Q: What does MACE-MPA-0 (machine-learned potential) give for Cd substituting for Sb (5-fold site) in La2PtNi4Sb3 in C222 (1 in 9)?
A: The energy of substitution is 1.64 eV.

Q: What does HISS give for the YTaN$_{2}$O(110) surface in Pmc2$_{1}$ (9.0-Å-thick slab) (remark: doubtful: it includes the strain energy of another functional's geometry)?
A: The surface energy γ is 2.22 J/m^2.

Task: estimate the HISS result for V4O2H7F in P1.
Answer: calculated band-gap energy 3.23 eV

Task: estimate the HSE06 result for the TiRh$_{6}$Al$_{5}$(010) surface in Cmmm (12.6-Å-thick slab).
Answer: D(E) averaged from about 0.2 eV below to about 0.2 eV above E$_{F}$ 0.292 states/eV per atom

Q: What does r2SCAN give for the HfV$_{3}$C$_{4}$(11$\bar{2}$0) surface in R$\bar{3}$m (7.5-Å-thick slab)?
A: The D(E) averaged from about 0.2 eV below to about 0.2 eV above E$_{F}$ is 0.442 states/eV per atom.

Task: estimate the HSE06 result for Ru$_{2}$AlSi in P4/mmm.
Answer: D(E) averaged from about 0.2 eV below to about 0.2 eV above E$_{F}$ 0.243 states/eV per atom and ⟨v$_{F}$⟩ 8.622 10⁵ m/s

Task: estimate the r2SCAN+SOC result for the (11-20) surface of MgScPd4Sn2 in R-3m (6.8 Å film).
Answer: electron work function 4.27 eV

Q: What does PBEsol give for BaMnP$_{2}$O$_{7}$ in P$\bar{1}$?
A: The magnetic moment is 0.45 Bohr magnetons per atom.

Task: estimate the PBEsol result for a neutral rhodium vacancy defect in PdRhSe$_{3}$ in R$\bar{3}$ (pure-element reservoirs, 30-atom supercell).
Answer: defect formation enthalpy ΔH$_{f}$ 1.35 eV

Task: estimate the HISS result for a (110) film of LaYRhCu (about 10 Å thick).
Answer: electron work function 2.76 eV

Task: estimate the PBEsol result for the Ni$_{3}$In$_{4}$(110) surface in C2/m (3.9-Å-thick slab).
Answer: electron work function 4.07 eV

Q: What does MACE-MPA-0 (machine-learned potential) give for a copper-on-palladium substitution in PdPtNi$_{2}$Ge$_{2}$ in P4mm (substitution level 1/4)?
A: The energy of substitution is 1.03 eV.

Q: What does DD-PBE0 give for Sr$_{2}$NiF$_{6}$ in P$\bar{3}$m1?
A: The max. atomic spin moment m$_{s}$ is 1.821 μB.

Q: What does HSE12s give for a (001) surface slab of Fe$_{2}$Pd$_{6}$Ag (film thickness ~8 Å, plane indexed on the ordered lattice, Mn replacing the outermost Fe atoms)?
A: The magnetic moment is 1.15 Bohr magnetons per atom.

Q: What does HSE06 give for a gold-on-palladium substitution (5-fold site) in LaPd$_{2}$Al$_{4}$Si in P4/nmm (substitution level 1/8)?
A: The D(E) averaged from about 0.4 eV below to about 0.4 eV above E$_{F}$ is 0.277 states/eV per atom.

Q: What does PBEsol give for Ga$_{6}$N$_{2}$As$_{3}$Sb in Pmm2?
A: The D(E) averaged from about 0.4 eV below to about 0.4 eV above E$_{F}$ is 0.096 states/eV per atom, the Voigt–Reuss–Hill shear modulus is 45.18 GPa, the E$_{Hill}$ is 114.6 GPa, the highest Γ-point phonon frequency of the simulation cell is 577.1 cm⁻¹, the Poisson's ratio from the Hill-averaged bulk and shear moduli is 0.269 and the longitudinal sound velocity v$_{l}$ (polycrystalline) is 4.963 km s⁻¹.

Task: estimate the PBEsol+D3(BJ) result for a (100) surface slab of Mg$_{3}$Si$_{2}$ (thickness ≈ 8 Å).
Answer: electron work function 3.86 eV

Task: estimate the rVV10 result for TiMn$_{2}$S$_{6}$ in P$\bar{3}$m1.
Answer: D(E) averaged from about 0.4 eV below to about 0.4 eV above E$_{F}$ 0.353 states/eV per atom, electron spin polarization in an energy window around E$_{F}$ -29.47 % and max. atomic spin moment m$_{s}$ 2.847 μB

Q: What does PBEsol give for the (100) surface of LaTeSe2O in P4/nmm (4.1 Å film)?
A: The surface energy γ is 0.54 J/m^2.

Task: estimate the HSE06 result for Ag$_{2}$SnSe$_{3}$ in Cmc2$_{1}$.
Answer: calculated band-gap energy 0.77 eV
In experiments on Ag2SnSe3 (phase not stated), the band gap is 0.81 eV (293 K, photoelectric gap, photoconductivity).

Task: estimate the PBEsol+DMFT result for a hafnium-on-vanadium substitution in CsCl-type VRu (substitution level 1/16).
Answer: largest lasting magnetic moment of any d shell in the paramagnetic regime 0.499 μB and largest equal-time local magnetic moment of any d shell 1.908 μB

Task: estimate the PBEsol result for a (110) film of Ti2ZnGe3 (about 8 Å thick (on the ordered crystal's own axes), with Mn for the outermost Ti).
Answer: electron work function 4.52 eV

Q: What does HSE12s give for a silver-on-vanadium substitution (site 3 of 3) in pentavanadium octasulfide in C2/m (substitution level 1/10)?
A: The net spin magnetization integrated over the cell is 14 μB and the max. atomic spin moment m$_{s}$ is 1.904 μB.

Q: What does PET-OMat-S (machine-learned potential) give for the BaAg$_{2}$VS$_{4}$(010) surface in I222 (10.5-Å-thick slab)?
A: The surface energy γ is 0.19 J/m^2.